Simulation summary

Q: What does PBEsol give for Au4Ti (I4/m, #87) (+1.5% uniaxial deformation along [100])?
A: The volume per atom is 16.6 Å³/atom.

Q: What does rev-vdW-DF2 give for ClNPd2 (P-6m2, #187)?
A: The volume per atom is 17.9 Å³/atom.

Q: What does PET-OMat-S+D3(BJ) (machine-learned potential) give for C2H6Zn (P2_1/c, #14) (under 8 GPa pressure)?
A: The volume per atom is 6.9 Å³/atom.

Task: estimate the r2SCAN result for spinel In2NiO4 (spin-restricted).
Answer: volume per atom 12.6 Å³/atom